| Crystal | Symmetry | Case | Functional | Remark | Result |
|---|---|---|---|---|---|
| GeCu2O4 | I-42m | - | BLYP | - | DOS near EF (about ±0.2 eV) 0.477 states/eV per atom |
| TiNbMo2 | Imm2 | (010)-oriented surface, 6.6 Å thick film | r2SCAN+rVV10 | - | DOS near EF (about ±0.2 eV) 1.224 states/eV per atom |
| HfZrTiN3 | Imm2 | (010)-oriented surface, 9.0 Å thick film | revPBE | doubtful | DOS near EF (about ±0.2 eV) 0.459 states/eV per atom |
| gold | - | slab cut parallel to the (001) plane, approximately 10 Å thick | DFT (r2SCAN) | - | DOS near EF (about ±0.2 eV) 0.292 states/eV per atom |
| CoAg | P-6m2 | (11-20)-oriented surface, 5.3 Å thick film | DFT (PBEsol) | - | DOS near EF (about ±0.2 eV) 1.071 states/eV per atom; spin polarization near the Fermi level -64.38 %; maximum spin magnetic moment on a single atom 1.791 μ_B |
| bcc elemental potassium | - | - | DFT (PBEsol) | - | DOS near EF (about ±0.2 eV) 0.727 states/eV per atom; mean Fermi velocity ⟨vF⟩ 8.379 10⁵ m/s |
| ScAu2 | I4/mmm | (100)-oriented surface, 8.8 Å thick film | DFT (r2SCAN) | - | DOS near EF (about ±0.2 eV) 0.510 states/eV per atom |
| LiAg | I41/amd | (001) surface, 9.1 Å film | PBE+D4 | doubtful | DOS near EF (about ±0.2 eV) 0.251 states/eV per atom |
| Ni3Sn2Sb2 | C2/m | (001) surface, 5.0 Å film | DFT-LDA | - | DOS near EF (about ±0.2 eV) 0.587 states/eV per atom |
| MnP-type palladium monosilicide | - | - | PW91 | - | DOS near EF (about ±0.2 eV) 0.288 states/eV per atom |
| cobalt monoaluminide | - | slab cut parallel to the (110) plane, thickness ≈ 8 Å, Ge substituted for the outermost Al | DFT (r2SCAN) | - | DOS near EF (about ±0.2 eV) 0.610 states/eV per atom |
| Co2NiSi6 | I4/mmm | (100)-oriented surface, 3.8 Å thick film | DFT (PBE) | - | DOS near EF (about ±0.2 eV) 0.486 states/eV per atom |
| β-Sn | I41/amd | (100) surface, 8.7 Å film | optB86b-vdW | - | DOS near EF (about ±0.2 eV) 0.567 states/eV per atom |
| CoNiSi2 | P4/mmm | (110)-oriented surface, 7.8 Å thick film | DFT (PBE) | - | DOS near EF (about ±0.2 eV) 0.587 states/eV per atom |
| Hf2CN | P-3m1 | (10-10)-oriented surface, 5.5 Å thick film | DFT-LDA | - | DOS near EF (about ±0.2 eV) 0.770 states/eV per atom |
| rock-salt zirconium(III) nitride | Fm-3m | (110)-oriented surface, 9.8 Å thick film | DFT (PBEsol) | - | DOS near EF (about ±0.2 eV) 0.363 states/eV per atom |